* monoclinic Ag3S4U [P2/c]: r2SCAN U-site μ<sub>spin</sub> magnitude (incl. SOC) 1.15 μB
* TlCeMgBr<sub>6</sub> [P-31c]: r2SCAN+U Ce-site μ<sub>spin</sub> magnitude (incl. SOC) 1.00 μB, net spin moment with SOC 0.99 μB per formula unit
* Np<sub>3</sub>AmO<sub>8</sub> [R-3m]: r2SCAN Am-site μ<sub>spin</sub> magnitude (incl. SOC) 4.94 μB, net spin moment with SOC 13.46 μB per formula unit
* KRhTeO6 [P312]: r2SCAN Rh-site μ<sub>spin</sub> magnitude (incl. SOC) 0.86 μB
* TiCrSb [Pnma]: r2SCAN Ti-site μ<sub>spin</sub> magnitude (incl. SOC) 0.70 μB, Cr-site μ<sub>spin</sub> magnitude (incl. SOC) 3.19 μB
* Na<sub>2</sub>TlPuBr<sub>8</sub> [P2/m]: r2SCAN+U Pu-site μ<sub>spin</sub> magnitude (incl. SOC) 4.62 μB
* Rh<sub>2</sub>Pd<sub>5</sub>Pt<sub>5</sub> [C2/m]: r2SCAN Rh-site μ<sub>spin</sub> magnitude (incl. SOC) 1.10 μB, net spin moment with SOC 5.29 μB per formula unit
* CsUOBr<sub>4</sub> [C2/m]: r2SCAN+rVV10 U-site μ<sub>spin</sub> magnitude (incl. SOC) 0.87 μB